Simulation summary

## GaAl3O6 (R-3), (11-20) surface, 9.7 Å film
PBE0@PBE results
ionization energy: 9.11 eV

## HfZrS6 (Pm), two-dimensional structure, 1-layer
PBE+D3(BJ) results
remark: doubtful
ionization energy: 5.97 eV

## monoclinic zirconia(010) surface (P21/c), d_slab = 5.2 Å
r2SCAN+rVV10 results
ionization energy: 3.99 eV

## Pb5S4Se (Immm), (010) surface, 8.9 Å film
GGA-PBEsol results
ionization energy: 4.43 eV

## wurtzite CuCl (P63mc), (11-20) surface, 7.5 Å film
GGA-PBEsol results
ionization energy: 5.35 eV

## Ga3PAs2(010) surface (Imm2), d_slab = 18.0 Å
LDA results
ionization energy: 5.16 eV

## magnesium telluride (MgTe), thin film exposing the (110) face, ~12 Å thick, outermost Te replaced by Se
HSE06@PBE results
ionization energy: 5.01 eV

## Sb4S3Te3 (Cm), two-dimensional structure, 1-layer
PBE+D3(BJ) results
remark: doubtful
ionization energy: 4.85 eV

## SiGe (Cm), (010) surface, 5.9 Å film, hydrogen-capped
PBE0@PBE results
ionization energy: 5.45 eV

## Cd2PI(11-20) surface (R3m), d_slab = 6.5 Å
LDA results
ionization energy: 5.57 eV

## Cd2ZnTe3(100) surface (I-4m2), d_slab = 4.6 Å
PBE+D3 results
ionization energy: 5.36 eV

## Mg3Cd3S3Te2Se(10-10) surface (P31m), d_slab = 19.5 Å
RPBE results
ionization energy: 5.70 eV

## InGa3Se4 (P21/m), two-dimensional structure, 3-layer stack
r2SCAN+D4 results
remark: doubtful
ionization energy: 5.58 eV

## InGa2P3 (Cmc21), (110) surface, 3.9 Å film
LDA results
ionization energy: 5.87 eV

## low cristobalite (silica), (001)-oriented surface, d_slab = 8.8 Å
HSE results
ionization energy: 9.33 eV
experimental value: SiO2 (amorphous): ionisation energy = 9.4 eV

## Cu2TeS2Se2 (Fmm2), two-dimensional structure, 1-layer
r2SCAN+D3(BJ) results
remark: doubtful
ionization energy: 5.42 eV

## BiSbI3Br3, two-dimensional structure
GGA-PBE results
remark: doubtful
ionization energy: 6.59 eV

## silicon phosphide (SiP), two-dimensional structure
GGA-PBE results
ionization energy: 5.83 eV

## ilmenite-type MgSnO3 (R-3), (0001) surface, 9.5 Å film
BLYP+D3(BJ) results
ionization energy: 5.77 eV

## 4H-germanium(0001) surface, 13.4-Å-thick slab passivated with hydrogen
GGA-PBE results
ionization energy: 4.40 eV

## rutile zinc fluoride(001) surface (P42/mnm), d_slab = 7.8 Å
r²SCAN results
ionization energy: 7.70 eV

## potassium hydrosulfide (KHS) (P21/m), (010)-oriented surface, d_slab = 9.7 Å
GGA-PBE results
ionization energy: 4.88 eV

## Nb2AsP(010) surface (Imm2), d_slab = 3.4 Å
RPBE results
ionization energy: 4.72 eV

## niobium nitride (NbN) (I41md), (110)-oriented surface, d_slab = 6.2 Å
TPSS results
ionization energy: 2.80 eV